crystal  symmetry  case  functional  remark  calculated bandgap energy [eV]  experimental value
Nd2O2Se  P-3m1  -  an optimally tuned hybrid  4f levels left out  3.84  -
Cr4GeSe8  F-43m  -  HSE06  -  0.00  -
O8SnTi3  P2/m, monoclinic  -  r2SCANh  -  3.17  -
C2NY6  C2/m, monoclinic  -  r²SCAN  -  0.00  -
FK2S2V  P-3m1, trigonal  -  r²SCAN  -  0.09  -
Al2Cu2SSe3  C2, monoclinic  -  HSE06  -  2.51  -
Sc2TeO6  P321  -  r2SCANh  -  4.76  -
CaCrO4  I41/amd  start: HSE06  GW (G0W0@HSE06)  -  5.22  -
KNbO8P2  P2_1/c, monoclinic  -  G0W0 with spin-orbit coupling  -  6.59  -
InSbTe3  R3m  start: r²SCAN  GW (G0W0@r2SCAN)  -  0.28  -
HfS2SeTl2  P2_1/m, monoclinic  -  HSE06  -  1.16  -
Cd2MgSe4Zn  I-42m, tetragonal  -  HSE06  -  2.19  -
SrSeO3 (strontium selenite)  Pnma, orthorhombic  -  HSE06+D3  -  5.33  -
Cu6Zn2Ge  P-1  -  PBEsol  -  0.00  -
In2Se4Te  C2/m, monoclinic  -  HSE06  -  1.34  -
NaNi2IO6  R-3  -  r2SCAN+U  -  2.75  -
InSe3Si  P-31m, trigonal  -  vdW-DF-cx  -  0.71  -
Ag2MgGeSe4  Pc  -  r2SCANh  -  1.77  -
LiO4RhTi  Imma, orthorhombic  -  HSE06  -  2.81  -
CuAu-ordered In0.5Ga0.5P  -  -  HSE06  -  1.75  In0.5Ga0.5P (alloy, F-43m): band gap 1.9 eV (298 K, direct, random alloy (disordered Ga/In))
Br2Ca2Se  P-3m1, trigonal  -  HSE06+D3  -  4.19  -
scheelite-type sodium pertechnetate  -  -  r²SCAN  -  3.18  -
CaSnSr  Pnma, orthorhombic  -  HSE06  -  0.67  -
NbRu2Tb  Fm-3m, cubic  -  r²SCAN  4f levels left out  0.00  -